Formula, Symmetry, System, Theory, Remark, Result
2H-MoSe2, -, "aluminum-on-molybdenum substitution, optimal growth conditions for doping, Al at -2.48 eV and Mo at -2.27 eV on a chemical-potential scale where the pure elements are 0", r2SCAN+rVV10 with HSE06 band edges, not checked against measurements, ΔE_f(q = +1) with the Fermi energy at the VBM 3.17 eV; ΔE_f(q = 0) with the Fermi energy at the VBM 2.91 eV; ΔE_f(q = -1) with the Fermi energy at the VBM 3.42 eV; ΔE_f(q = -2) with the Fermi energy at the VBM 4.37 eV; ΔE_f(q = -3) with the Fermi energy at the VBM 5.71 eV; defect formation energy at mid-gap 2.72 eV
Ge4Se3S, P-1, "aluminum-on-germanium substitution, an ordered alloy, on the 2i site with 1 S + 2 Se neighbours at a mean 2.53 Å, in the growth that favours it most, with chemical potentials relative to the elements of -2.25 eV for Al and 0 eV for Ge", r2SCAN+rVV10 with HSE06 band edges, not checked against measurements, ΔE_f(q = +1) with the Fermi energy at the VBM 1.29 eV; ΔE_f(q = 0) with the Fermi energy at the VBM 1.88 eV; ΔE_f(q = -1) with the Fermi energy at the VBM 2.66 eV; defect formation energy at mid-gap 1.88 eV
monoclinic HfO2, P21/c, "Br on O's site, on the 4e site with 3 Hf + 1 O neighbours at a mean 2.19 Å, in the growth that favours it most, with chemical potentials relative to the elements of -1.93 eV for Br and -5.57 eV for O", r2SCAN with HSE06 band edges, not converged with the cell's size; not checked against measurements, ΔE_f(q = +1) with the Fermi energy at the VBM -0.58 eV; ΔE_f(q = -1) with the Fermi energy at the VBM 10.06 eV; defect formation energy at mid-gap 2.26 eV
CuAu-ordered GaAlAs2, P-4m2, "interstitial Si, an ordered alloy, in the growth that favours it most, with chemical potentials relative to the elements of 0 eV for Si", r2SCAN with HSE06 band edges, a lower state may be missing; an unsure finite-size correction; not checked against measurements, ΔE_f(q = +3) with the Fermi energy at the VBM 2.31 eV
cubic InAs, F-43m, "titanium-on-indium substitution, optimal growth conditions for doping, Ti at -1.46 eV and In at 0 eV on a chemical-potential scale where the pure elements are 0", r2SCAN+rVV10 with HSE06 band edges + a hydrogenic model with r2SCAN's band mass, not checked against measurements, ΔE_f(q = 0) with the Fermi energy at the VBM 1.43 eV
hexagonal La2O3, P-3m1, "Gd on La's site, in the growth that favours it most, with chemical potentials relative to the elements of -0.19 eV for Gd and 0 eV for La", r2SCAN with HSE06 band edges, the guest's 4f shell is frozen; not checked against measurements, ΔE_f(q = +2) with the Fermi energy at the VBM -1.35 eV; ΔE_f(q = 0) with the Fermi energy at the VBM 0.20 eV; defect formation energy at mid-gap 0.20 eV
diamond (C), -, "substitutional hafnium impurity, optimal growth conditions for doping, Hf at -2.28 eV and C at 0.12 eV on a chemical-potential scale where the pure elements are 0", r2SCAN with HSE06 band edges, not converged with the cell's size; not checked against measurements, ΔE_f(q = +1) with the Fermi energy at the VBM 14.82 eV; ΔE_f(q = 0) with the Fermi energy at the VBM 15.55 eV; ΔE_f(q = -1) with the Fermi energy at the VBM 20.48 eV; defect formation energy at mid-gap 15.55 eV
B4C, Cm, "interstitial F, in the growth that favours it most, with chemical potentials relative to the elements of -3.95 eV for F", r2SCAN with HSE06 band edges, a lower state may be missing; not checked against measurements, ΔE_f(q = +1) with the Fermi energy at the VBM 2.31 eV; ΔE_f(q = -1) with the Fermi energy at the VBM 8.24 eV; defect formation energy at mid-gap 4.21 eV
FeSi-type RuSi, P213, "interstitial titanium, best-case growth conditions for incorporation, μ_Ti = -1.73 eV with the elemental standard state as zero", r2SCAN with HSE06 band edges + a hydrogenic model with r2SCAN's band mass, an unsure finite-size correction; a lower state may be missing; not checked against measurements, ΔE_f(q = +1) with the Fermi energy at the VBM 5.92 eV; ΔE_f(q = 0) with the Fermi energy at the VBM 6.65 eV
diamond-cubic Ge, -, "substitutional copper impurity, optimal growth conditions for doping, Cu at 0 eV and Ge at 0 eV on a chemical-potential scale where the pure elements are 0", r2SCAN with HSE06 band edges, an unsure finite-size correction; not checked against measurements, ΔE_f(q = -1) with the Fermi energy at the VBM 1.96 eV; ΔE_f(q = -2) with the Fermi energy at the VBM 2.23 eV; ΔE_f(q = -3) with the Fermi energy at the VBM 2.98 eV; defect formation energy at mid-gap 1.47 eV
rutile TiO2, P42/mnm, "P on Ti's site, in the growth that favours it most, with chemical potentials relative to the elements of 0 eV for P and -3.14 eV for Ti", r2SCAN with HSE06 band edges + a polaron self-interaction correction, not checked against measurements, ΔE_f(q = 0) with the Fermi energy at the VBM 2.23 eV
zinc blende BN, -, "hydrogen-on-nitrogen substitution, optimal growth conditions for doping, H at -0.71 eV and N at -2.63 eV on a chemical-potential scale where the pure elements are 0", r2SCAN with HSE06 band edges, not checked against measurements, ΔE_f(q = +2) with the Fermi energy at the VBM -0.55 eV; ΔE_f(q = +1) with the Fermi energy at the VBM 2.63 eV; ΔE_f(q = 0) with the Fermi energy at the VBM 6.23 eV; ΔE_f(q = -1) with the Fermi energy at the VBM 11.06 eV; ΔE_f(q = -2) with the Fermi energy at the VBM 14.27 eV; defect formation energy at mid-gap 5.24 eV
zinc-blende CdS, F-43m, "Ag on Cd's site, in the growth that favours it most, with chemical potentials relative to the elements of -0.17 eV for Ag and -1.58 eV for Cd", r2SCAN with HSE06 band edges, the defect may not keep this charge in a larger cell; not checked against measurements, ΔE_f(q = +1) with the Fermi energy at the VBM 1.05 eV
2H-WSe2, -, "iridium-on-tungsten substitution, optimal growth conditions for doping, Ir at -0.22 eV and W at -0.81 eV on a chemical-potential scale where the pure elements are 0", r2SCAN+rVV10 with HSE06 band edges, not checked against measurements, ΔE_f(q = +1) with the Fermi energy at the VBM 2.01 eV; ΔE_f(q = 0) with the Fermi energy at the VBM 2.68 eV; ΔE_f(q = -1) with the Fermi energy at the VBM 3.60 eV; defect formation energy at mid-gap 2.68 eV
α-MoTe2, -, "interstitial carbon, best-case growth conditions for incorporation, μ_C = 0 eV with the elemental standard state as zero", r2SCAN+rVV10 with HSE06 band edges, a lower state may be missing; not checked against measurements, ΔE_f(q = +2) with the Fermi energy at the VBM 1.99 eV; ΔE_f(q = +1) with the Fermi energy at the VBM 2.33 eV; ΔE_f(q = 0) with the Fermi energy at the VBM 2.69 eV; ΔE_f(q = -1) with the Fermi energy at the VBM 4.02 eV; defect formation energy at mid-gap 2.69 eV
zinc blende GeSi, -, "zirconium-on-silicon substitution, optimal growth conditions for doping, Zr at -1.99 eV and Si at 0 eV on a chemical-potential scale where the pure elements are 0", r2SCAN with HSE06 band edges, the defect may not keep this charge in a larger cell; not checked against measurements, ΔE_f(q = +1) with the Fermi energy at the VBM 3.93 eV; ΔE_f(q = -2) with the Fermi energy at the VBM 6.74 eV
rhombohedral GeTe, -, "interstitial arsenic, best-case growth conditions for incorporation, μ_As = -0.05 eV with the elemental standard state as zero", r2SCAN+rVV10 with HSE06 band edges, a lower state may be missing; the defect may not keep this charge in a larger cell; not checked against measurements, ΔE_f(q = +2) with the Fermi energy at the VBM 2.46 eV; ΔE_f(q = -2) with the Fermi energy at the VBM 3.43 eV; ΔE_f(q = -3) with the Fermi energy at the VBM 4.40 eV; ΔE_f(q = -4) with the Fermi energy at the VBM 5.24 eV; ΔE_f(q = -5) with the Fermi energy at the VBM 6.19 eV
YAl3N4, Cm, "carbon-on-yttrium substitution, ordered alloy, under the most favorable growth conditions for the defect, Δμ_C = 0 eV and Δμ_Y = -2.89 eV relative to the elemental phases", r2SCAN with HSE06 band edges, the host itself is unstable; the chemical potentials are unsure; not checked against measurements, ΔE_f(q = +1) with the Fermi energy at the VBM -0.99 eV; ΔE_f(q = -1) with the Fermi energy at the VBM 4.80 eV; defect formation energy at mid-gap 0.87 eV
cubic Dy2O3, -, "interstitial carbon, chemical potentials referenced to the elemental phases", HSE, a lower state may be missing; the guest's 4f shell is frozen; not checked against measurements, ΔE_f(q = -2) with the Fermi energy at the VBM 13.58 eV
zinc blende GaP, F-43m, "interstitial nickel, best-case growth conditions for incorporation, μ_Ni = -0.46 eV with the elemental standard state as zero", r2SCAN with HSE06 band edges, a lower state may be missing; the defect may not keep this charge in a larger cell; not checked against measurements, ΔE_f(q = -1) with the Fermi energy at the VBM 4.49 eV
Al7BN8, Cm, "interstitial magnesium, ordered alloy, elemental reference states for all atomic chemical potentials", HSE, a lower state may be missing; the guest may have taken a host atom's site; not checked against measurements, ΔE_f(q = +1) with the Fermi energy at the VBM -0.31 eV; ΔE_f(q = 0) with the Fermi energy at the VBM 2.72 eV
sellaite (MgF2), -, "arsenic-on-magnesium substitution, chemical potentials referenced to the elemental phases", HSE, not checked against measurements, ΔE_f(q = -3) with the Fermi energy at the VBM 33.00 eV
B-Ta2O5, -, "interstitial ruthenium, chemical potentials referenced to the elemental phases", HSE, a lower state may be missing; a hybrid suits this metal reservoir poorly; not checked against measurements, ΔE_f(q = 0) with the Fermi energy at the VBM 3.41 eV
cubic GaSb, -, "ruthenium-on-gallium substitution, chemical potentials referenced to the elemental phases", HSE, an unsure finite-size correction; not converged with the cell's size; a hybrid suits this metal reservoir poorly; not checked against measurements, ΔE_f(q = -1) with the Fermi energy at the VBM 2.65 eV
polar orthorhombic ZrO2, -, "interstitial aluminum, best-case growth conditions for incorporation, μ_Al = -0.5 eV with the elemental standard state as zero", r2SCAN with HSE06 band edges, a lower state may be missing; not checked against measurements, ΔE_f(q = +3) with the Fermi energy at the VBM -8.46 eV; ΔE_f(q = +1) with the Fermi energy at the VBM 0.28 eV; ΔE_f(q = 0) with the Fermi energy at the VBM 4.92 eV; ΔE_f(q = -1) with the Fermi energy at the VBM 9.62 eV; defect formation energy at mid-gap -0.22 eV
monoclinic As2Se3, -, "sulfur-on-selenium substitution, 4e site, 2 × As at avg. 2.41 Å, most favorable growth limit for this defect, Δμ(S) = -0.28 eV, Δμ(Se) = -0.2 eV vs. the elements", r2SCAN+rVV10 with HSE06 band edges, not checked against measurements, ΔE_f(q = +2) with the Fermi energy at the VBM 0.40 eV; ΔE_f(q = 0) with the Fermi energy at the VBM -0.01 eV; ΔE_f(q = -2) with the Fermi energy at the VBM 4.36 eV; defect formation energy at mid-gap -0.01 eV
zinc blende AlAs, -, "copper-on-aluminum substitution, optimal growth conditions for doping, Cu at 0 eV and Al at -1.24 eV on a chemical-potential scale where the pure elements are 0", r2SCAN with HSE06 band edges, not checked against measurements, ΔE_f(q = -2) with the Fermi energy at the VBM 3.56 eV
4H-SiC, -, "hafnium-on-carbon substitution, Wyckoff position 2b, coordinated by 4 Si at an average distance of 1.88 Å, chemical potentials referenced to the elemental phases (Δμ_i = 0)", HSE, a hybrid suits this metal reservoir poorly; not checked against measurements, ΔE_f(q = -1) with the Fermi energy at the VBM 12.77 eV
beta-Si3N4, -, "indium-on-silicon substitution, optimal growth conditions for doping, In at 0 eV and Si at -1.6 eV on a chemical-potential scale where the pure elements are 0", r2SCAN with HSE06 band edges, not converged with the cell's size; an unsure finite-size correction; not checked against measurements, ΔE_f(q = -3) with the Fermi energy at the VBM 16.17 eV
MgAl2O4 spinel, Fd-3m, "B on Al's site, in the growth that favours it most, with chemical potentials relative to the elements of -5.1 eV for B and -6.71 eV for Al", r2SCAN with HSE06 band edges + a polaron self-interaction correction, not checked against measurements, ΔE_f(q = +1) with the Fermi energy at the VBM 0.83 eV
2H-WS2, -, "copper-on-tungsten substitution, optimal growth conditions for doping, Cu at -0.49 eV and W at -2.59 eV on a chemical-potential scale where the pure elements are 0", r2SCAN+rVV10 with HSE06 band edges, an unsure finite-size correction; not checked against measurements, ΔE_f(q = -4) with the Fermi energy at the VBM 9.25 eV
low quartz (SiO2), -, "interstitial chromium, best-case growth conditions for incorporation, μ_Cr = 0 eV with the elemental standard state as zero", r2SCAN with HSE06 band edges, a lower state may be missing; an unsure finite-size correction; not checked against measurements, ΔE_f(q = +3) with the Fermi energy at the VBM -5.93 eV; ΔE_f(q = +2) with the Fermi energy at the VBM -5.26 eV; ΔE_f(q = -3) with the Fermi energy at the VBM 27.13 eV